compound  case  method  remark  result
interstitial O near the interface of Al2O3 on Ga-terminated GaAs(001)  2.4 Å into the GaAs from interface 2, the lower cation-terminated (001) face of GaAs against Al2O3, bonded to 1 As + 1 Ga at charge 0, bonded to 4 Ga at charge -2  HSE06  one site in one model; a metastable level; its depth differs with its charge; this method missed its lab check  thermodynamic charge transition level ε(-1/-2) referenced to the GaAs valence band maximum 0.15 eV; E_CBM(GaAs) − ε(-1/-2) 1.10 eV; (-1/-2) charge transition level above the a-Al₂O₃ VBM 2.92 eV; E_c − E(-1/-2), amorphous Al₂O₃ 2.51 eV
oxygen vacancy (V_O) close to the interface of gallium-terminated GaAs(001) with HfO₂  0.4 Å into the amorphous HfO2 from interface 2, the lower cation-terminated (001) face of GaAs against HfO2, at a site bonded to 2 Ga + 1 Hf  HISS  one site in one model; one charge is only metastable; the same calculation in HSE06 missed its lab check  thermodynamic charge transition level ε(+1/0) referenced to the GaAs valence band maximum -0.02 eV; thermodynamic charge transition level ε(0/-1) referenced to the GaAs valence band maximum 2.08 eV; thermodynamic charge transition level ε(0/-2) referenced to the GaAs valence band maximum 2.00 eV; thermodynamic charge transition level ε(-1/-2) referenced to the GaAs valence band maximum 1.92 eV
near-interface P vacancy in a pseudomorphic In₀.₅Ga₀.₅P/GaAs(001) heterostructure  in the In₀.₅Ga₀.₅P, 6.3 Å away from interface 1, site bonded to 2 gallium and 2 indium atoms  TASK  one site in one model; includes a wider rearrangement of the stack; the same calculation in HSE06 missed its lab check  thermodynamic charge transition level ε(-1/-3) referenced to the GaAs valence band maximum 1.33 eV